Simulation summary

Within r²SCAN, zinc sulfide (No. 216) (tensile loading in the [100] direction, uniaxial stress state) is found to have a transverse strain (along [010], at 1% tensile strain) of -0.4 %, a transverse strain (along [010], at 2.5% tensile strain) of -0.9 %, a transverse strain (along [010], at 5% tensile strain) of -1.8 %, a transverse strain (along [010], at 7.5% tensile strain) of -2.6 %, a transverse strain (along [010], at 10% tensile strain) of -3.3 % and a transverse strain (along [010], at 12.5% tensile strain) of -4.0 %.
BAs (F-43m) (under a constant hydrostatic pressure of 4 GPa, in tension along [100], other stresses relaxed, stress and strain counted from the hydrostatic state) was studied in r²SCAN, where its transverse strain (perpendicular to the load and to [010], at 1% tensile strain) equals -0.2 %, its transverse strain (perpendicular to the load and to [010], at 2.5% tensile strain) equals -0.5 %, its transverse strain (perpendicular to the load and to [010], at 5% tensile strain) equals -0.9 %, its transverse strain (perpendicular to the load and to [010], at 7.5% tensile strain) equals -1.2 %, its transverse strain (perpendicular to the load and to [010], at 10% tensile strain) equals -1.4 % and its transverse strain (perpendicular to the load and to [010], at 12.5% tensile strain) equals -1.6 %.
Within r²SCAN, RuAl (Pm-3m) (in tension along [210], other stresses relaxed) is found to have a transverse strain (along [001], at 15% tensile strain) of -3.7 %.
Within r²SCAN, magnesium aluminate (No. 227) (spinel lattice, stretched along [100], with transverse and shear stresses relaxed) is found to have a transverse strain (along [010], at 1% tensile strain) of -0.4 %, a transverse strain (along [010], at 2.5% tensile strain) of -0.9 %, a transverse strain (along [010], at 5% tensile strain) of -1.7 %, a transverse strain (along [010], at 7.5% tensile strain) of -2.4 %, a transverse strain (along [010], at 10% tensile strain) of -3.0 % and a transverse strain (along [010], at 12.5% tensile strain) of -3.6 %.